First-principles data

When an O atom (neighbours Ga at 1.83 Å (which has 4 O), Zn at 1.96 Å (4 O), In at 2.13 Å (6 O)) in amorphous InGaZnO4 cooled from the melt at 270 K/ps (defect-free quenched configuration #1) is calculated with LAK ΔSCF on r2SCAN geometries (remark: not checked against measurements; a learned potential made the glass), the core-level O 1s binding-energy shift (relative to its element's mean in the defect-free film) is -0.03 eV.